Calculated properties

With rVV10, we obtain for Mn3FePt4 (P4/mmm) (remark: not the ground state) a DOS within ~0.2 eV of EF of 0.649 states/eV per atom, a spin polarisation of the electronic states near the Fermi level of -29.96 %, a Hill shear modulus of 72.13 GPa, a VRH-averaged elastic modulus E of 189.2 GPa, an elastic tensor component C11 of 264.6 GPa and an elastic tensor component C12 of 78.15 GPa.